hafnium tin nitride (HfSnN2) (space group R-3m) by r2SCAN -> shear modulus G 76 GPa, Young modulus 196 GPa
sodium strontium iridium oxide (NaSr2IrO6) (space group P21/c), neutral oxygen vacancy defect (VO), at the O-rich extreme by r2SCAN -> formation enthalpy 0.73 eV